| compound | system | theory | remark | ¹⁷O C_Q [MHz] |
|---|---|---|---|---|
| amorphous InGaZnO4 with a low mass density of 5.24 g cm⁻³ | O atom (bonded to 1 Ga and 2 Zn; to 1 Ga and 3 Zn without the defect; 3.20 Å from the defect) at an O vacancy holding two H (charge 0; as two H on metals; the missing O was bonded to 2 Ga and 1 Zn; nearest metals Zn at 1.7 Å, Ga at 2.0 Å, Ga at 2.7 Å, Zn at 2.8 Å and Zn at 3.5 Å) | LAK on r²SCAN geometries | such values missed their lab check; a learned potential made the glass; includes a lasting rearrangement of the glass | 4.02 |